| crystal | symmetry | case | functional | remark | result |
|---|---|---|---|---|---|
| orthorhombic Al4GaCe2Si | No. 38 | - | MS-B86bl | - | volume 19.7 Å³ per atom |
| rhombohedral double perovskite BiBa2SbO6 | - | - | rMS-RPBEl | - | theoretical smallest direct gap 2.724 eV |
| tetragonal Al2Pd5Mg | No. 139 | - | PET-OMat-S (machine-learned potential) | - | volume 15.1 Å³ per atom |
| orthorhombic Ir10TiTa | No. 47 | under biaxial strain of +2% in the (001) plane, other dimensions fixed | MS-B86bl | - | density of states within about 0.4 eV of the Fermi level 0.796 states/eV per atom |
| trigonal TiZrN2 | No. 156 | - | r2SCAN | - | formation energy -1.93 eV per atom |
| trigonal TePCl | No. 156 | - | GLLB-SC | - | theoretical smallest direct gap 1.831 eV |
| triclinic C18H16Cl2N4Pd | No. 2 | external pressure of 1.5 GPa | r2SCAN | doubtful | electron effective mass 8.79 electron masses |
| Fe2Co7Pt3 | Cm | -1% biaxial strain in the (001) plane | PET-OMat-S (machine-learned potential) | - | volume 12.2 Å³ per atom |
| orthorhombic Si2CN4 | No. 41 | - | PET-OMat-S (machine-learned potential) | - | volume 13.6 Å³ per atom |
| orthorhombic Zn2BaO3 | No. 71 | - | WC | - | theoretical smallest direct gap 2.007 eV |
| tetragonal RuCeSbO | No. 129 | - | HSE06 | - | density of states within about 0.2 eV of the Fermi level 0.185 states/eV per atom; spin polarisation near the Fermi level -0.98 %; largest spin moment on one atom 0.917 μB |
| rhombohedral CeOI2 | No. 160 | - | rev-vdW-DF2 | without LO-TO splitting | highest zone-center phonon 304 cm⁻¹ |
| monoclinic CuCsAs | No. 12 | (100) plane strained biaxially by -1% | HSE12s | - | density of states within about 0.2 eV of the Fermi level 0.309 states/eV per atom |
| Ba2Li6In | P-3m1 | - | HSE06 | without LO-TO splitting | highest zone-center phonon 297 cm⁻¹ |
| monoclinic CuYS2 | No. 12 | with the lattice vectors of YCuSe2 | HSE06 | - | bulk modulus 34 GPa |
| rhombohedral Mo2Al2RuC5 | No. 160 | - | LAK | - | density of states within about 0.2 eV of the Fermi level 0.623 states/eV per atom |